Calculated properties

crystal & space group & case & functional & remark & result \\
\hline
orthorhombic Mg$_2$VN$_3$ & Cmc2$_1$ & - & r²SCAN & - & volume 12.0 Å³/atom \\
orthorhombic Ag₂ZnGeS₄ & Pmn2₁, No. 31 & conduction electrons & r2SCAN with spin–orbit coupling & - & Seebeck coefficient at 900 K (doping 1e+18 per cm³) -437 μV/K; Seebeck coefficient at 900 K (doping 1e+19 per cm³) -246 μV/K; Seebeck coefficient at 900 K (doping 1e+20 per cm³) -100 μV/K \\
orthorhombic Ba$_2$MgP$_2$ & Cmc2$_1$ & temperature: 300 K & r2SCAN+rVV10 & - & lattice thermal conductivity 2.8 W/(m K); isotopically pure lattice thermal conductivity 2.8 W/(m K); lattice thermal conductivity in 100 nm grains 1.9 W/(m K); lattice thermal diffusivity 2.1 mm²/s; isochoric heat capacity 1.29 MJ/(m³ K); heat capacity weighted anharmonic linewidth percent of frequency 1.7 \\
α-LiSiON & - & - & r²SCAN & - & elastic constant (C11) 261 GPa; elastic constant (C12) 52.8 GPa; elastic constant (C13) 44.1 GPa; elastic constant (C22) 179 GPa; elastic constant (C23) 48.1 GPa; elastic constant (C33) 298 GPa \\
monoclinic FeOSe & P2$_1$/c & - & r²SCAN & - & vibrational free energy (50 K) 38 meV/atom; vibrational free energy (100 K) 36 meV/atom; vibrational free energy (200 K) 20 meV/atom; vibrational free energy (298 K) -5 meV/atom; vibrational free energy (600 K) -125 meV/atom; vibrational free energy (1000 K) -343 meV/atom \\
trigonal ordered Ge$_{0.5}$Si$_{0.5}$O$_2$ & P3$_1$21 & temperature: 300 K & r²SCAN & - & cubic forces at classical thermal displacements percent of harmonic 14; four phonon percent of heat carrying phonons scattering 25; tunnelling percent of conductivity 6 \\
Ca2BiF & P21/c & - & r2SCAN+rVV10 and r2SCAN & - & electron Frohlich coupling 1.27; electron polaron binding 31 meV; electron polaron mass 0.57 m_e; mean longitudinal polar phonon 23 meV \\
tetragonal Hf$_2$Pt$_2$AlSb & I$\bar{4}$2d & electron transport & r2SCAN with spin–orbit coupling & The undoped crystal's own electrons and holes change the coefficient by 10 μV/K or more up to 10¹⁸ per cm³ at 900 K, and the second set's often at heavier doping and lower temperature too. Those values hang on the gap, and on giving electrons and holes the same relaxation time. HSE06 gives these bands a gap of 1.24 eV & Seebeck coefficient at 300 K (doping 1e+18 per cm³) -499 μV/K; Seebeck coefficient at 300 K (doping 1e+19 per cm³) -308 μV/K; Seebeck coefficient at 300 K (doping 1e+20 per cm³) -161 μV/K; Seebeck coefficient at 300 K (doping 1e+21 per cm³) -55 μV/K \\